Simulation summary

1. AlB2-type HfB2 [P6/mmm]: PBEsol bulk modulus 266 GPa [experiment: bulk modulus 210 GPa (298 K, derived from measured Young's and shear moduli; common value for TiB2, ZrB2 and HfB2)]